Ru(CO)4 on Al-terminated RuAl(100) with a preadsorbed CO density of 7.4 × 10¹⁴ cm⁻², 1.07 nm² of surface per periodic cell by rev-vdW-DF2 (remark: a rough estimate, and no saddle) -> E_barrier for adlayer penetration, from the gas phase 0.23 eV
amorphous In-Ga-Zn oxide (In:Ga:Zn = 3:2:1), O atom (bonded to 2 In and 1 Ga; to 2 In and 2 Ga without the defect; 2.57 Å from the defect) at interstitial H (charge -1; as a hydroxyl; nearest metals Ga at 2.4 Å, In at 2.7 Å, Ga at 2.8 Å, Ga at 3.0 Å and Ga at 3.0 Å) by HSE06 on r2SCAN geometries (remark: such values missed their lab check; a learned potential made the glass; metals trap two of the electrons, and in HSE06 such forms are almost never as stable as charge +1) -> NQCC C_Q for ¹⁷O 3.32 MHz
reactant adduct of the vapor-phase abstraction step Nb(CH3O)5 + NH2 → Nb(CH3O)4(HCHO) + NH3, doublet state by r2SCAN-D4//ωB97X-D3(BJ) (remark: not checked against measurements) -> H − H(separated reactants) at 298 K -58.0 kJ mol⁻¹
SiO2-covered Si(111), O atom (bonded to 2 Si at 1.62 to 1.64 Å with an angle of 140°; 2.6 Å from the defect's centre; 5.1 Å into the amorphous SiO2 from the other interface) at an O vacancy (charge 0; 5.6 Å into the amorphous SiO2 from the interface) in a stack by HSE06 ΔSCF (remark: atoms' shifts narrowly missed their lab check; one small model of the interface) -> O 1s BE shift (reference: mean peak position inside the amorphous SiO2, defect absent) -0.56 eV
diffusive transport of platinum along the Rh(111)/TiN(111) coincidence interface (TiN terminated by Ti), domain-matched at 16:13 surface unit cells, 13.9° twist, TiN carrying strains of -0.4% and -0.4% by DFT (r2SCAN) (remark: this method missed its lab check; an idealized interface; metastable, as the host can rebuild around the defect) -> [-101] diffusion activation energy, migration plus any defect formation 3.24 eV, [1-21] diffusion activation energy, migration plus any defect formation 3.24 eV, activation energy in the easiest direction minus the bulk value -0.36 eV, segregation-corrected activation energy difference, Qgb + E_seg − Q_bulk (easiest direction) -0.68 eV
hydroxylated β-Ga2O3(010) at a terminal OH coverage of 5.8 nm⁻² and a bridging OH coverage of 5.8 nm⁻², N atom (in C6H18N3Ti; bonded to 2 C and Ti, and to Ga of the surface) of the adsorbed product of the step O-H* + Ti(NMe2)4 → O-Ti(NMe2)3* + HNMe2, 0.73 nm⁻² coverage by PBEsol ΔSCF on r2SCAN+rVV10 geometries (remark: its lab check passed, but had no case like this; the product may have lower forms) -> N 1s BE (vs. E_vac of the adsorbate-free surface, one-point calibration to experiment) 402.93 eV
monoclinic HfO2 (P2_1/c, No. 14), Ca-for-Hf substitution next to a N-for-O substitution, charge +3, on the O site with 3 Hf at 2.04 to 2.14 Å, atom: O with 1 N at 1.40 Å, 2 Hf at 2.21 to 2.44 Å and 1 Ca at 2.43 Å, 1.4 Å from the defect by DFT (r2SCAN) -> net Bader charge on O in the ground state -0.87 e, O Bader charge variation ΔQ with respect to the perfect lattice 0.42 e
reaction Si3H8* → SiH3SiH2SiH2* + H* on Co/Si-terminated CoSi(100) precovered with 1.9 (Cp) per nm², 1.56 nm² of surface per periodic cell by rev-vdW-DF2 (remark: this method missed its lab check on clean surfaces' barriers; the clean surface's cell may differ in width; the clean surface's value is doubtful) -> change in apparent activation energy relative to the clean surface, both measured from the gas phase 0.40 eV